DFT results

According to SevenNet-0 (machine-learned potential), a neutral N monovacancy (VN) in In₃NP₂ (P3m1) (under +0.8% of biaxial strain in the (0001) plane ({111} on the underlying cubic axes), 24-atom cell, from the pure elements) has a formation energy of -0.42 eV. According to GGA-PBEsol, a neutral Al monovacancy (VAl) (site 1 of 2) in Ag₂Al (Cm) (36-atom cell, Al-rich) has a formation energy of 1.11 eV. At the HSE level, the neutral H interstitial (Hᵢ) in Ga₄Al₂PAs₅ (P1) (24-atom cell, from the pure elements) (remark: doubtful: it includes the strain energy of another functional's geometry) shows a formation energy of 2.04 eV. According to DFT-LDA, a neutral Ge monovacancy (VGe) (site 2 of 7) in ordered Ge₀.₇Si₀.₃ (Cm) (30-atom cell, Si-rich) (remark: doubtful: it includes the strain energy of another functional's geometry) has a formation energy of 2.93 eV. According to OFR2, a neutral Pd monovacancy (VPd) (site 2 of 3) in Ca₄RhPd₃ (P4/mmm) (32-atom cell, from the pure elements) (remark: doubtful: it includes the strain energy of another functional's geometry) has a formation energy of 0.92 eV. At the r²SCAN level, a neutral K monovacancy (VK) in CsKCdSn (Amm2) (32-atom cell, from the pure elements) shows a formation energy of 0.96 eV. According to PET-MAD-S 1.6 (machine-learned potential), a neutral Rh-on-W antisite in WRh7 (Fm-3m) (32-atom cell, Rh-rich) has a formation energy of -0.03 eV. According to GGA-PBEsol, a neutral vanadium antisite on the Ag site in SrAgVTe₃ (P2₁/m) (24-atom cell, from the pure elements) has a formation energy of 0.53 eV. According to PET-OMAD-S (machine-learned potential), a neutral Sb monovacancy (VSb) in Sc₁₀In₃Sb₃ (P-62m) (32-atom cell, from the pure elements) has a formation energy of 3.90 eV. At the DFT-LDA level, a neutral Y antisite on the Mg site (YMg) in MgY₂S₄ (Cmc2₁) (28-atom cell, from the pure elements) (remark: doubtful: it includes the strain energy of another functional's geometry) shows a formation energy of -1.83 eV. At the MACE-MPA-0 (machine-learned potential) level, a neutral Se monovacancy (VSe) (site 2 of 3) in ordered Cd₀.₅Hg₀.₅S₀.₂₅Se₀.₇₅ (P3m1) (32-atom cell, from the pure elements) shows a formation energy of 1.74 eV. According to r²SCAN+rVV10, a neutral Fe monovacancy (VFe) in Ti₃FeS₆ (P-31c) (40-atom cell, from the pure elements) (remark: doubtful: it includes the strain energy of another functional's geometry) has a formation energy of 0.96 eV. According to GAM, a neutral O monovacancy (v_{O}) (next to 2 Ti and 1 V) in Ti₄VO₈ (C2/m) (26-atom cell, from the pure elements) (remark: doubtful: it includes the strain energy of another functional's geometry) has a formation energy of 4.24 eV. According to PET-OMAD-S (machine-learned potential), a neutral Te-on-Tl antisite (next to 12 Te and 2 Tl) in Tl2SnTe5 (Fmmm) (32-atom cell, from the pure elements) has a formation energy of 1.52 eV. According to DFT-LDA, a neutral F monovacancy (VF) in SrZn₂F₆ (P-31m) (27-atom cell, from the pure elements) (remark: doubtful: a missing or small moment may come from starting with too little spin, or none) has a formation energy of 6.09 eV. According to r²SCAN, a neutral N monovacancy (VN) (next to 3 Ge and 1 Si) in ordered Sn₀.₅Ge₂Si₀.₅N₄ (F-43m) (28-atom cell, from the pure elements) has a formation energy of 3.63 eV.